DFT results

When BaSi(PO4)2 (space group C2/m) is calculated with Boltzmann equation in r2SCAN, the share of the lattice thermal conductivity that is tunnelling between modes at 600 K by the Boltzmann equation in r2SCAN is 19.00 %, the ratio of the best direction's lattice thermal conductivity to the worst's at 600 K by the Boltzmann equation in r2SCAN is 2.66, the lattice thermal conductivity in its worst direction at 600 K by the Boltzmann equation in r2SCAN is 1.62 W/(m K), the mean width of the phonons, as a share of their frequency, at 600 K by the Boltzmann equation in r2SCAN is 3.70 % and the mean lattice thermal conductivity in r2SCAN at 600 K is 2.9 W/(m K).